- HfAl in Cmcm, No. 63, at stoichiometry: PBEsol + transition-state theory with r2SCAN vibrations (remark: the same calculation in r2SCAN missed its lab check on diffusion in compounds; a lower path may exist) local Arrhenius slope at 300 °C, as an activation energy, of the net-transport (not tracer) diffusivity of Hf in the b direction 4.83 eV, log₁₀ of the b-axis Hf diffusivity for net mass transport (not the tracer diffusivity) in cm²/s at 100 °C -65.2, log₁₀ of the b-axis Hf diffusivity for net mass transport (not the tracer diffusivity) in cm²/s at 300 °C -42.4, log₁₀ of the b-axis Hf diffusivity for net mass transport (not the tracer diffusivity) in cm²/s at 400 °C -36.1
- HfSi2 in Cmcm, 0.2 at.% excess Hf: PBEsol + transition-state theory with r2SCAN vibrations (remark: the same calculation in r2SCAN missed its lab check on diffusion in compounds; a lower path may exist) Arrhenius activation energy of the a-axis net-transport diffusion coefficient (not the tracer one) of Hf at 300 °C 2.15 eV, log10 of the mass-transport (non-tracer) diffusion coefficient of Hf along the a axis in cm²/s at 100 °C -35.6, log10 of the mass-transport (non-tracer) diffusion coefficient of Hf along the a axis in cm²/s at 300 °C -25.5, log10 of the mass-transport (non-tracer) diffusion coefficient of Hf along the a axis in cm²/s at 400 °C -22.6